1. (101̄0) surface of wurtzite ZnO with 3.0 HBr per nm² adsorbed on the bare surface, 1.34 nm² cell: r2SCAN+rVV10 (remark: from a provisional projection) ⟨ICOHP⟩ of intact O–Zn back bonds, before modification, surface O sites taking up 1 added H -2.56 eV, mean ICOHP of the intact O–Zn back bonds after modification, for surface O bonded to 1 added H -1.61 eV